Within r²SCAN+rVV10 with HSE06 band edges, P63/mmc MoS2(0001) on R-3 ZnGeO3(0001) is found to have a barrier height for holes going from MoS2 to ZnGeO3 of 1.37 eV and a barrier height for electrons going from ZnGeO3 to MoS2 of -1.65 eV.
a film of tetragonal BaTiO3(100) on cubic ZnGa2O4(100) was studied in r²SCAN+rVV10 with HSE06 band edges, where its barrier height for holes going from BaTiO3 to ZnGa2O4 equals 1.86 eV and its barrier height for electrons going from ZnGa2O4 to BaTiO3 equals 0.728 eV.
Within r²SCAN+rVV10 with HSE06 band edges, a film of tetragonal BiOCl(001) on cubic ZnAl2O4(100) is found to have a barrier height for holes going from BiOCl to ZnAl2O4 of 0.455 eV and a barrier height for electrons going from ZnAl2O4 to BiOCl of -2.22 eV.
Within r²SCAN+rVV10 with HSE06 band edges, a film of SiO2(001) (P4_12_12) on half-Heusler LiZnN(110), fit 3 is found to have a barrier height for holes going from SiO2 to LiZnN of -3.21 eV and a barrier height for electrons going from LiZnN to SiO2 of 2.45 eV.
Within r²SCAN+rVV10 with HSE06 band edges, a film of rhombohedral BaGeF6(10-10) on cubic In2O3(100) is found to have a barrier height for holes going from BaGeF6 to In2O3 of -3.30 eV and a barrier height for electrons going from In2O3 to BaGeF6 of 2.65 eV.
Within r²SCAN+rVV10 with HSE06 band edges, Ibam SiS2(110) on Fd-3m Ge(100), fit 2 is found to have a barrier height for holes going from SiS2 to Ge of -2.96 eV and a barrier height for electrons going from Ge to SiS2 of 0.248 eV.
Within r²SCAN+rVV10 with HSE06 band edges, F-43m ZnSe(110) on Pbam Bi2Al4O9(010) is found to have a barrier height for holes going from ZnSe to Bi2Al4O9 of 1.59 eV and a barrier height for electrons going from Bi2Al4O9 to ZnSe of 0.0724 eV.
a film of trigonal MgCl2(0001) on zinc-blende ZnTe(100), fit 2 was studied in r²SCAN+rVV10 with HSE06 band edges, where its barrier height for holes going from MgCl2 to ZnTe equals -3.95 eV and its barrier height for electrons going from ZnTe to MgCl2 equals 1.01 eV.
Within r²SCAN+rVV10 with HSE06 band edges, a film of TiO2(101) (P4_2/mnm) on orthorhombic LaGaO3(110) is found to have a barrier height for holes going from TiO2 to LaGaO3 of 0.730 eV and a barrier height for electrons going from LaGaO3 to TiO2 of -1.40 eV.
Within r²SCAN+rVV10 with HSE06 band edges, Fm-3m KCl(100) on F-43m CdTe(110) is found to have a barrier height for holes going from KCl to CdTe of -2.82 eV and a barrier height for electrons going from CdTe to KCl of 2.48 eV.
a film of cubic MgS(100) on spinel MgSc2S4(100), fit 2 was studied in r²SCAN+rVV10 with HSE06 band edges, where its barrier height for holes going from MgS to MgSc2S4 equals 0.724 eV and its barrier height for electrons going from MgSc2S4 to MgS equals 1.95 eV.
Within r²SCAN+rVV10 with HSE06 band edges, a film of rhombohedral LaAlO3(10-11) on tetragonal GeO2(101) is found to have a barrier height for holes going from LaAlO3 to GeO2 of -1.67 eV and a barrier height for electrons going from GeO2 to LaAlO3 of -0.175 eV.
a film of cubic MgAl2O4(111) on hexagonal WSe2(0001) was studied in r²SCAN+rVV10 with HSE06 band edges, where its barrier height for holes going from MgAl2O4 to WSe2 equals -0.504 eV and its barrier height for electrons going from WSe2 to MgAl2O4 equals 5.35 eV.
Pm-3m KTaO3(110) on I-42d CuInSe2(110) was studied in r²SCAN+rVV10 with HSE06 band edges, where its barrier height for holes going from KTaO3 to CuInSe2 equals -2.87 eV and its barrier height for electrons going from CuInSe2 to KTaO3 equals -0.178 eV.
Within r²SCAN+rVV10 with HSE06 band edges, a film of cubic KZnF3(100) on cubic CsPbBr3(100) is found to have a barrier height for holes going from KZnF3 to CsPbBr3 of -3.82 eV and a barrier height for electrons going from CsPbBr3 to KZnF3 of 1.53 eV.
Within r²SCAN+rVV10 with HSE06 band edges, a film of monoclinic Ta2O5(100) on foordite SnNb2O6(100) is found to have a barrier height for holes going from Ta2O5 to SnNb2O6 of -2.83 eV and a barrier height for electrons going from SnNb2O6 to Ta2O5 of -0.626 eV.
Within r²SCAN+rVV10 with HSE06 band edges, a film of cubic NaCl(100) on tetragonal BaSrTi2O6(110) [perovskite (100)] is found to have a barrier height for holes going from NaCl to BaSrTi2O6 of -0.171 eV and a barrier height for electrons going from BaSrTi2O6 to NaCl of 3.21 eV.
a film of cubic BaS(100) on cubic SrS(100) was studied in r²SCAN+rVV10 with HSE06 band edges, where its barrier height for holes going from BaS to SrS equals 0.0938 eV and its barrier height for electrons going from SrS to BaS equals -0.257 eV.
R-3m KLaO2(0001) on Fm-3m CeO2(111) was studied in r²SCAN+rVV10 with HSE06 band edges, where its barrier height for holes going from KLaO2 to CeO2 equals 1.97 eV and its barrier height for electrons going from CeO2 to KLaO2 equals 3.62 eV.
a film of rock-salt NaI(110) on cubic GaAs(110) was studied in r²SCAN+rVV10 with HSE06 band edges, where its barrier height for holes going from NaI to GaAs equals -1.43 eV and its barrier height for electrons going from GaAs to NaI equals 1.73 eV.
Within r²SCAN+rVV10 with HSE06 band edges, a film of cubic CsCl(110) on cubic CsPbCl3(110) is found to have a barrier height for holes going from CsCl to CsPbCl3 of -2.01 eV and a barrier height for electrons going from CsPbCl3 to CsCl of 3.03 eV.
a film of cubic Li2Se(110) on tetragonal AgAlSe2(101) was studied in r²SCAN+rVV10 with HSE06 band edges, where its barrier height for holes going from Li2Se to AgAlSe2 equals -0.242 eV and its barrier height for electrons going from AgAlSe2 to Li2Se equals 1.12 eV.
Within r²SCAN+rVV10 with HSE06 band edges, Fm-3m LiF(100) on Fm-3m SrF2(110) is found to have a barrier height for holes going from LiF to SrF2 of 0.317 eV and a barrier height for electrons going from SrF2 to LiF of 3.10 eV.
Within r²SCAN+rVV10 with HSE06 band edges, a film of orthorhombic Mg2SiO4(100) on orthorhombic MgSiN2(120) is found to have a barrier height for holes going from Mg2SiO4 to MgSiN2 of -2.08 eV and a barrier height for electrons going from MgSiN2 to Mg2SiO4 of -0.889 eV.
Within r²SCAN+rVV10 with HSE06 band edges, a film of cubic RbF(100) on rhombohedral CsICl2(12-32) is found to have a barrier height for holes going from RbF to CsICl2 of -0.873 eV and a barrier height for electrons going from CsICl2 to RbF of 3.66 eV.
a film of trigonal HfS2(0001) on rhombohedral Sb2Te2Se(0001) was studied in r²SCAN+rVV10 with HSE06 band edges, where its barrier height for holes going from HfS2 to Sb2Te2Se equals -1.71 eV and its barrier height for electrons going from Sb2Te2Se to HfS2 equals -0.0719 eV.
a film of trigonal GeO2(10-10) on monoclinic Ta2O5(100) was studied in r²SCAN+rVV10 with HSE06 band edges, where its barrier height for holes going from GeO2 to Ta2O5 equals -1.29 eV and its barrier height for electrons going from Ta2O5 to GeO2 equals -0.544 eV.
a film of cubic SrO(100) on rhombohedral LaAlO3(10-14), fit 2 was studied in r²SCAN+rVV10 with HSE06 band edges, where its barrier height for holes going from SrO to LaAlO3 equals 1.25 eV and its barrier height for electrons going from LaAlO3 to SrO equals 0.778 eV.
Within r²SCAN+rVV10 with HSE06 band edges, Fm-3m CoO(100) on Imma Zn2SnO4(001) [spinel (100)] is found to have a barrier height for holes going from CoO to Zn2SnO4 of 1.26 eV and a barrier height for electrons going from Zn2SnO4 to CoO of 2.06 eV.
Within r²SCAN+rVV10 with HSE06 band edges, a film of cubic SrTiO3(100) on perovskite CaSnO3(010) is found to have a barrier height for holes going from SrTiO3 to CaSnO3 of 0.660 eV and a barrier height for electrons going from CaSnO3 to SrTiO3 of -0.213 eV.
Within r²SCAN+rVV10 with HSE06 band edges, a film of cubic GaN(100) on cubic ScAuSn(100), fit 2 is found to have a barrier height for holes going from GaN to ScAuSn of -2.70 eV and a barrier height for electrons going from ScAuSn to GaN of 0.147 eV.
Within r²SCAN+rVV10 with HSE06 band edges, a film of cubic SrF2(110) on orthorhombic Zn2SnO4(001) [spinel (100)] is found to have a barrier height for holes going from SrF2 to Zn2SnO4 of -2.64 eV and a barrier height for electrons going from Zn2SnO4 to SrF2 of 3.62 eV.